Simulation summary

Compound	Symmetry	Case	Method	Workfunction [eV]	experiment
Mn4Ir3Ge	Pmmm	(112) surface	r2SCAN	4.7	-
Sc2ZrO	Cmmm	(100) surface	r2SCAN	3.5	-
cubic trimanganese silicide (Mn3Si)	#223	(221) facet	r2SCAN	4.2	-
hexagonal Mn3Mo2Si	#194	(11-22) facet	r2SCAN+rVV10	4.2	-
MgAgBi	Pnma	(111) surface	r2SCAN+rVV10	4.2	-
Fe2Ge	Pbcm	(100) surface	r2SCAN+rVV10	4.6	-
tetragonal diiron boride	#140	(103) facet	r2SCAN	4.4	Fe2B (I4/mcm): work function = 3.3 eV
cubic Fe3GeH	#221	(110) facet	r2SCAN	4.5	-
orthorhombic NiCrSm2Si4	#59	(103) facet	r2SCAN	3.5	-
orthorhombic Sm16AsS15	#47	(401) facet	r2SCAN	2.3	-
Y2Fe3Ru	R-3m	(10-17) surface	r2SCAN	3.3	-
triclinic Al11Mn4	-	(10-1) facet	r2SCAN	4.0	-
WGe2	I4/mmm	(110) surface	r2SCAN	4.3	-
trigonal GaMn3V2	#164	(20-21) facet	r2SCAN	3.7	-
orthorhombic PtHf3C2	#63	(021) facet	r2SCAN	3.8	-
orthorhombic Zr4O	#64	(010) facet	r2SCAN	3.5	-
Mo3Fe	Pm-3n	(100) surface	PBEsol	4.4	-
orthorhombic Cu2Sr2O5	#55	(111) facet	r2SCAN	5.5	-
trigonal Al2Ru3Cr	#164	(0001) facet	r2SCAN	4.6	-
tetragonal Cu2Mn	#139	(110) facet	r2SCAN	4.6	-
cubic CoFeSb	#216	(110) facet	r2SCAN	4.4	-
monoclinic Mn2B5	#12	(001) facet, nonmagnetic calculation	PBEsol	5.1	-
tetragonal Mn3VC	#123	(110) facet	r2SCAN	4.3	-
Ti2CrCoAs2	P21/m	(10-1) surface	r2SCAN+rVV10	4.0	-